We ran r2SCAN on a Ga atom (bonded to 4 O; 3.53 Å from the defect) at an O vacancy holding two H (charge 0; as two H on metals; the missing O was bonded to 2 In and 1 Ga; nearest metals In at 2.0 Å, Ga at 2.0 Å, In at 2.9 Å, Ga at 3.6 Å and Ga at 3.9 Å) in InGaZnO₄ in the amorphous state (remark: such values missed their lab check; a learned potential made the glass; includes a lasting rearrangement of the glass; the sign means little, as η is near 1) and found that its gallium-71 quadrupolar coupling C_Q is 16.1 MHz and its η_Q is 0.95.